Calculated properties

Within optB88-vdW//r2SCAN+rVV10, the reaction Hf(NMe2)4 → C8H23HfN4* + H* (by C-H scission; Hf(NMe2)4 = tetrakis(dimethylamido)hafnium) at a full inhibitor layer of diethyl sulfide (bound by Et2S → C2H5S* + C2H5*; 2.5 per nm²), less one molecule per cell, on bare Ru(0001) (1.57 nm² cell) (remark: not checked against measurements; no path to this product was searched; the inhibitors move aside, over an unknown barrier) is found to have a reaction energy (from the separated reactants to the adsorbed products) of -1.61 eV. BHCl₂(ads) → BHCl(ads) + Cl(ads) on the Mo(110) surface was studied in r2SCAN+rVV10//rev-vdW-DF2 (remark: not checked against measurements), where its reaction energy (each species adsorbed separately) equals -1.06 eV.